Calculated properties

In(101) on ZrO2(101) (tetragonal zirconia structure) by r2SCAN+rVV10 => spacing 2.44 Å
In(101) on Y2SiO5(001) (X2 oxyorthosilicate structure) by r2SCAN+rVV10 => spacing 2.35 Å
CaF₂(111)/Zn(0001) interface by r2SCAN+rVV10 => spacing 2.71 Å
MoO₃(100)/Ru(0001) interface by r2SCAN+rVV10 => spacing 1.94 Å
MgO(001)/Sn(100) interface by r2SCAN+rVV10 => spacing 3.10 Å
HfSiO₄(100)/Co(0001) interface by r2SCAN+rVV10 => spacing 1.84 Å
KCl(001)/NiAl(110) interface by r2SCAN+rVV10 => spacing 3.68 Å
polar orthorhombic hafnia-type ZrO₂(110)/Pt(001) interface by r2SCAN+rVV10 => spacing 2.08 Å
TiC(110)/Mo(110) interface by r2SCAN+rVV10 => spacing 1.49 Å
NaCl(110)/Al₃Sc(111) interface by r2SCAN+rVV10 => spacing 2.81 Å
LiNbO₃(11−20)/Ga(010) interface by r2SCAN+rVV10 => spacing 1.69 Å
PbWO₄(001)/In(101) interface by r2SCAN+rVV10 => spacing 2.61 Å